Relaxed structures from a DFT study of a C vacancy near the interface of SiO2 on 4H-SiC(1-100)

They can include metastable forms and reference structures, such as a clean host or a free molecule. Learned potentials proposed many of the starting structures, and made any amorphous part.

A periodic cell (C79H4O69Si112, charge -2), relaxed in HSE06:
264
Lattice="12.3112 0 0 0 10.0772 0 -0.1149 0.7693 25.09" pbc="T T T"
Si 7.628 5.148 0.201
Si 4.526 5.256 0.194
C 7.771 7.054 0.216
C 4.609 7.17 0.175
H 3.033 10.001 0.203
Si 1.477 5.27 0.341
C 1.49 7.16 0.263
Si 10.748 5.122 0.381
C 10.747 7.014 0.391
Si 3.025 2.758 1.137
C 9.15 4.517 1.144
C 6.077 4.553 1.057
Si 6.169 7.746 1.083
Si 12.295 2.621 1.188
Si 6.098 2.666 1.16
C 12.3 4.509 1.192
C 3.034 4.653 1.197
Si 3.057 7.735 1.166
Si 9.219 7.731 1.23
Si 12.282 7.733 1.222
C 3.043 9.602 1.225
C 6.169 9.629 1.187
C 9.195 9.627 1.21
C 12.236 9.611 1.225
Si 9.186 2.671 1.252
C 1.531 2.057 2.044
C 4.55 2.075 2.012
Si 1.501 0.163 2.081
Si 4.591 0.175 2.055
Si 7.666 0.164 2.121
Si 10.726 0.158 2.134
C 7.633 2.06 2.082
C 10.742 2.053 2.089
Si 6.11 5.191 2.892
Si 9.18 5.186 2.938
C 3.052 7.107 2.941
C 6.149 7.089 2.869
Si 3.043 5.22 2.971
Si 12.283 5.171 2.975
C 9.213 7.081 2.969
C 12.289 7.071 2.969
Si 1.513 2.672 3.839
Si 4.567 2.679 3.815
Si 7.65 2.679 3.848
C 4.587 4.57 3.809
C 7.642 4.566 3.808
C 10.724 4.561 3.824
Si 4.599 7.72 3.82
Si 7.664 7.707 3.834
C 1.499 9.599 3.847
C 4.593 9.61 3.824
Si 10.743 2.674 3.857
C 1.511 4.563 3.852
Si 1.514 7.711 3.874
Si 10.754 7.7 3.879
C 7.668 9.597 3.864
C 10.737 9.59 3.878
Si 6.121 0.158 4.731
C 3.045 2.039 4.703
C 12.279 2.042 4.715
C 6.111 2.052 4.694
C 9.197 2.051 4.723
Si 3.043 10.218 4.739
Si 9.203 0.153 4.759
Si 12.283 10.22 4.765
Si 1.502 5.191 5.641
Si 4.58 5.198 5.598
Si 7.655 5.201 5.599
Si 10.737 5.197 5.615
C 1.509 7.082 5.641
C 4.588 7.092 5.592
C 7.665 7.091 5.595
C 10.754 7.085 5.64
Si 3.031 2.662 6.483
Si 6.117 2.678 6.468
Si 9.207 2.68 6.503
Si 12.279 2.666 6.497
C 3.052 4.551 6.485
C 6.117 4.565 6.462
C 9.197 4.568 6.481
C 12.259 4.554 6.489
Si 6.127 7.716 6.487
Si 9.207 7.715 6.508
C 3.042 9.581 6.504
C 6.127 9.606 6.489
C 9.208 9.606 6.514
C 12.277 9.582 6.525
Si -0.013 7.692 6.598
Si 3.038 7.689 6.574
C 1.492 2.001 7.336
C 4.586 2.046 7.322
C 7.659 2.058 7.35
C 10.743 2.058 7.394
Si 1.502 10.178 7.44
Si 4.578 10.225 7.375
Si 7.665 10.24 7.383
Si 10.752 10.233 7.418
Si 6.112 5.212 8.234
C 6.149 7.1 8.243
Si 3.041 5.204 8.28
Si 9.206 5.216 8.265
Si 12.262 5.207 8.284
C 3.052 7.059 8.331
C 9.196 7.106 8.27
C -0.028 7.068 8.365
Si 1.478 2.641 9.095
Si 4.586 2.691 9.074
Si 7.657 2.696 9.12
C 1.482 4.475 9.055
C 7.649 4.584 9.088
Si 4.601 7.695 9.14
C 4.589 9.591 9.129
C 7.672 9.621 9.149
Si 10.747 2.702 9.184
C 4.61 4.569 9.153
C 10.712 4.583 9.2
Si 7.668 7.736 9.155
Si 10.739 7.715 9.191
C 1.492 9.594 9.214
C 10.749 9.616 9.185
Si 1.482 7.584 9.754
C 3.053 2.034 9.885
C 6.106 2.057 9.946
C 9.186 2.068 10.012
Si 3.039 10.219 10.009
Si 6.114 10.25 9.993
Si 9.213 10.261 10.046
C -0.032 2.091 10.089
Si -0.018 10.267 10.086
Si 7.639 5.245 10.83
Si 1.458 5.256 10.754
C 4.727 7.111 10.927
C 7.669 7.142 10.943
Si 4.638 5.231 10.953
Si 10.703 5.267 10.998
C 10.626 7.148 10.997
Si 3.099 7.782 11.549
Si 3.02 2.719 11.562
Si -0.05 7.851 11.581
Si 6.06 2.689 11.687
C 3.011 4.594 11.664
Si 9.197 2.696 11.775
C 6.202 4.556 11.832
C 9.106 4.569 11.759
Si 6.17 7.814 11.829
C 3.098 9.642 11.808
C 6.13 9.691 11.767
C 9.206 9.707 11.841
Si -0.024 2.771 11.89
C 12.249 4.649 11.872
Si 9.153 7.826 11.871
C 12.248 9.701 11.899
C 1.606 2.083 12.623
C 4.513 2.137 12.564
C 7.591 2.135 12.621
C 10.714 2.121 12.708
Si 1.558 10.254 12.656
Si 4.587 10.326 12.655
Si 7.637 10.35 12.656
Si 10.745 10.331 12.783
O 3.064 6.981 13.03
O 8.687 4.954 13.119
O 0.123 7.138 13.082
Si 2.926 5.387 13.322
Si 7.145 4.457 13.479
Si 0.112 5.568 13.497
O 6.374 7.528 13.473
O 8.96 7.585 13.515
H 10.646 2.541 13.719
O 2.118 2.563 13.904
O 7.31 2.852 13.861
Si 3.747 2.87 14.054
O 1.548 5.234 14.149
H 4.654 9.9 14.07
O 3.975 4.501 14.234
O 1.706 9.793 14.214
O 7.602 9.757 14.184
Si 7.65 8.133 14.32
O 10.78 9.86 14.368
O 6.632 5.132 14.828
O 11.41 5.265 14.755
O 4.187 2.192 15.438
Si 1.758 9.042 15.62
O 2.803 7.788 15.7
O 7.671 7.867 15.925
Si 11.189 9.466 15.873
O 0.234 8.568 15.95
Si 11.369 4.78 16.29
Si 6.112 5.204 16.34
O 11.075 3.184 16.376
O 5.09 6.462 16.441
O 9.977 8.747 16.647
O 2.279 10.118 16.739
O 11.533 0.69 16.756
Si 3.994 7.579 16.786
Si 4.196 2.907 16.874
O 5.489 3.846 16.961
O 2.968 3.935 17.093
O 0.463 5.01 17.113
O 10.142 5.486 17.065
O 4.634 9.075 17.056
O 7.434 5.315 17.217
Si 8.518 8.391 17.23
Si 11.714 2.114 17.406
O 0.945 2.502 17.69
Si 3.599 10.198 17.675
Si 1.539 4.004 17.809
O 4.176 1.623 17.875
Si 8.807 5.567 17.968
O 7.773 9.66 17.978
O 3.265 7.17 18.185
O 8.687 7.17 18.324
O 11.038 2.2 18.872
O 8.867 4.395 19.113
O 3.231 9.656 19.165
O 1.816 4.392 19.357
Si 3.345 8.076 19.524
Si 7.999 10.231 19.507
O 9.566 9.824 19.661
O 7.87 1.819 19.776
O 4.809 7.805 20.144
Si 8.547 3.289 20.283
O 2.083 7.686 20.433
O 11.703 8.216 20.361
Si 11.277 2.213 20.473
O 6.994 9.348 20.484
Si 10.671 9.42 20.762
Si 1.213 4.383 20.853
O 11.527 0.702 21.013
O 9.903 2.838 21.045
O 0.19 3.137 20.967
O 0.414 5.79 21.038
Si 0.628 7.397 21.061
Si 6.094 8.093 21.075
O 6.923 6.705 21.247
O 7.781 4.218 21.41
O 2.421 4.166 21.946
O 9.709 8.996 21.98
Si 7.798 5.674 22.162
O 9.237 6.452 22.337
O 5.47 8.349 22.535
O 0.645 7.91 22.577
Si 9.388 7.899 23.091
O 2.935 8.971 23.155
Si 2.729 4.506 23.506
Si 4.471 8.919 23.649
O 7.326 5.473 23.71
Si 1.407 8.782 23.683
O 0.758 10.288 23.715
O 4.081 5.411 23.765
O 4.973 10.479 23.767
O 10.491 0.847 23.928
O 7.649 0.877 23.895
O 1.446 5.415 23.922
O 8.012 8.226 23.931
H 10.678 5.488 24.054
O 10.659 8.096 24.076
Si 11.977 1.014 24.608
Si 6.176 1.095 24.594
Si 9.07 1.183 24.645
O 2.848 3.254 24.569
O -0.098 2.63 24.793
O 5.963 2.703 24.767
O 9.08 2.804 24.838

A periodic cell (C79H4O69Si112, charge -3, net moment 1 μB), relaxed in HSE06:
264
Lattice="12.3112 0 0 0 10.0772 0 -0.1149 0.7693 25.09" pbc="T T T"
Si 4.531 5.241 0.199
Si 7.636 5.157 0.231
C 7.776 7.044 0.228
C 4.619 7.16 0.18
H 3.039 9.998 0.209
C 1.498 7.157 0.27
Si 10.748 5.103 0.381
Si 1.479 5.267 0.361
C 10.756 7.002 0.398
C 6.071 4.541 1.049
Si 3.03 2.757 1.145
C 9.157 4.509 1.144
Si 6.182 7.733 1.092
Si 12.291 2.621 1.193
Si 6.095 2.665 1.16
C 12.303 4.504 1.198
C 3.039 4.647 1.198
Si 3.067 7.728 1.172
Si 9.224 7.718 1.235
Si 12.287 7.726 1.228
C 3.048 9.596 1.23
C 6.173 9.621 1.193
C 9.2 9.619 1.218
C 12.239 9.605 1.231
Si 9.193 2.673 1.261
C 1.532 2.055 2.049
C 4.551 2.069 2.017
Si 1.505 0.162 2.085
Si 4.596 0.172 2.061
Si 7.669 0.163 2.126
Si 10.729 0.155 2.141
C 10.746 2.047 2.096
C 7.633 2.058 2.087
Si 6.138 5.196 2.873
Si 9.163 5.182 2.923
C 3.059 7.104 2.946
C 6.151 7.093 2.876
Si 3.047 5.217 2.971
Si 12.293 5.17 2.977
C -0.014 7.07 2.975
C 9.224 7.079 2.976
Si 1.516 2.675 3.845
Si 4.57 2.682 3.815
C 4.598 4.573 3.807
C 7.643 4.561 3.813
C 10.728 4.566 3.826
Si 4.603 7.72 3.824
Si 7.671 7.702 3.832
C 4.595 9.608 3.831
Si 7.654 2.684 3.855
Si 10.742 2.679 3.856
C 1.518 4.561 3.855
Si 1.52 7.708 3.874
Si 10.762 7.699 3.881
C 1.504 9.597 3.852
C 7.672 9.594 3.869
C 10.744 9.588 3.885
Si 6.124 0.158 4.73
C 3.048 2.04 4.707
C 6.109 2.048 4.694
C 9.202 2.049 4.725
C 12.279 2.044 4.717
Si 3.049 10.221 4.739
Si 12.287 0.145 4.764
Si 9.209 0.155 4.758
Si 1.508 5.182 5.639
Si 4.587 5.197 5.594
Si 7.66 5.186 5.594
Si 10.745 5.197 5.612
C 1.516 7.077 5.645
C 4.592 7.091 5.6
C 7.672 7.085 5.597
C 10.762 7.085 5.645
Si -0.027 2.668 6.493
Si 3.032 2.665 6.479
Si 6.124 2.68 6.462
Si 9.207 2.684 6.496
C 3.061 4.552 6.49
C 6.12 4.564 6.466
C 9.207 4.57 6.485
C 12.264 4.554 6.496
Si 6.134 7.713 6.484
Si 9.212 7.713 6.505
C -0.029 9.582 6.528
C 3.047 9.581 6.508
C 6.132 9.604 6.492
C 9.213 9.604 6.517
Si -0.007 7.69 6.596
Si 3.043 7.687 6.574
C 1.495 2.002 7.341
C 4.59 2.046 7.323
C 7.662 2.056 7.353
C 10.746 2.059 7.395
Si 1.507 10.179 7.438
Si 4.583 10.226 7.372
Si 7.671 10.24 7.38
Si 10.757 10.234 7.415
Si 6.117 5.21 8.229
C 6.155 7.099 8.246
Si 3.048 5.203 8.278
Si 9.215 5.216 8.26
Si 12.267 5.206 8.281
C 3.053 7.061 8.34
C 9.203 7.106 8.273
C -0.021 7.067 8.368
Si 1.483 2.642 9.093
Si 4.591 2.691 9.07
Si 7.662 2.696 9.116
C 1.488 4.477 9.062
C 7.656 4.585 9.089
Si 4.608 7.695 9.139
C 4.595 9.591 9.131
Si 10.752 2.702 9.18
C 4.616 4.569 9.157
C 10.719 4.582 9.205
Si 7.674 7.735 9.153
Si 10.744 7.714 9.188
C 1.498 9.594 9.216
C 7.678 9.62 9.151
C 10.755 9.615 9.187
Si 1.49 7.586 9.742
C 3.059 2.034 9.887
C 6.111 2.056 9.947
C 9.191 2.067 10.013
Si 3.045 10.219 10.007
Si 6.121 10.25 9.991
Si 9.219 10.261 10.043
C -0.027 2.091 10.091
Si -0.012 10.266 10.084
Si 7.646 5.244 10.827
Si 1.464 5.257 10.756
C 4.732 7.109 10.929
C 7.675 7.141 10.946
Si 4.643 5.229 10.95
Si 10.709 5.265 10.996
C 10.633 7.146 10.998
Si 3.101 7.779 11.548
Si 3.026 2.719 11.56
Si -0.041 7.848 11.576
Si 6.065 2.688 11.683
C 3.017 4.592 11.669
Si 9.202 2.696 11.772
C 6.208 4.555 11.833
C 9.112 4.569 11.762
Si 6.176 7.813 11.828
C 3.104 9.64 11.81
C 6.136 9.691 11.768
C 9.212 9.706 11.842
Si -0.019 2.769 11.888
C 12.254 4.646 11.877
Si 9.16 7.824 11.869
C 12.255 9.699 11.899
C 1.612 2.082 12.624
C 4.519 2.136 12.566
C 7.597 2.134 12.621
C 10.719 2.118 12.708
Si 1.564 10.253 12.652
Si 4.593 10.325 12.653
Si 7.644 10.35 12.653
Si 10.752 10.329 12.779
O 3.073 6.981 13.035
O 8.693 4.952 13.124
O 0.13 7.139 13.083
Si 2.932 5.387 13.322
Si 7.15 4.454 13.474
Si 0.118 5.568 13.496
O 6.381 7.53 13.476
O 8.968 7.585 13.517
H 10.649 2.537 13.719
O 2.123 2.559 13.909
O 7.316 2.85 13.863
Si 3.752 2.869 14.053
H 4.659 9.899 14.069
O 3.977 4.5 14.241
O 1.553 5.235 14.152
O 1.711 9.794 14.215
O 7.61 9.759 14.185
Si 7.658 8.135 14.318
O 10.787 9.858 14.37
O 6.63 5.129 14.823
O 11.419 5.27 14.761
O 4.192 2.194 15.44
Si 1.766 9.043 15.618
O 2.812 7.789 15.7
O 7.68 7.871 15.925
Si 11.197 9.465 15.872
O 0.243 8.568 15.954
Si 11.38 4.782 16.294
Si 6.12 5.202 16.337
O 11.085 3.184 16.378
O 5.1 6.462 16.447
O 9.987 8.746 16.651
O 2.288 10.118 16.739
O 11.541 0.691 16.755
Si 4.002 7.579 16.787
Si 4.203 2.907 16.875
O 5.496 3.846 16.964
O 2.976 3.934 17.1
O 0.474 5.008 17.118
O 10.156 5.484 17.078
O 4.643 9.075 17.056
O 7.45 5.309 17.204
Si 8.526 8.39 17.232
Si 11.722 2.113 17.409
O 0.953 2.5 17.692
Si 3.606 10.196 17.677
Si 1.547 4.002 17.818
O 4.185 1.622 17.875
Si 8.814 5.563 17.971
O 7.784 9.659 17.983
O 3.267 7.172 18.183
O 8.691 7.166 18.323
O 11.044 2.199 18.872
O 8.867 4.389 19.113
O 3.236 9.655 19.165
O 1.824 4.388 19.364
Si 3.354 8.074 19.527
Si 8.008 10.226 19.517
O 9.576 9.822 19.666
O 7.874 1.814 19.779
O 4.825 7.805 20.127
Si 8.545 3.288 20.292
O 2.095 7.682 20.434
O 11.722 8.221 20.354
Si 11.281 2.212 20.476
O 7.002 9.341 20.487
Si 10.682 9.415 20.77
Si 1.216 4.385 20.862
O 11.536 0.702 21.011
O 9.906 2.836 21.044
O 0.19 3.141 20.963
O 0.418 5.793 21.032
Si 0.639 7.4 21.067
Si 6.1 8.084 21.081
O 6.922 6.694 21.243
O 7.779 4.215 21.411
O 2.417 4.166 21.953
O 9.728 8.982 21.982
Si 7.792 5.671 22.181
O 9.233 6.449 22.329
O 5.457 8.341 22.525
O 0.655 7.913 22.577
Si 9.389 7.889 23.102
O 2.94 8.971 23.162
Si 2.724 4.51 23.52
O 7.315 5.471 23.718
Si 1.414 8.78 23.697
Si 4.478 8.91 23.662
O 0.758 10.283 23.718
O 4.074 5.418 23.756
O 4.984 10.469 23.766
O 10.493 0.841 23.932
O 7.654 0.874 23.898
O 1.44 5.416 23.931
O 8.013 8.239 23.922
H 10.681 5.487 24.049
O 10.666 8.083 24.079
Si 11.978 1.008 24.618
Si 6.182 1.086 24.603
O 2.846 3.252 24.572
Si 9.072 1.175 24.656
O -0.094 2.623 24.796
O 5.963 2.692 24.768
O 9.079 2.794 24.847
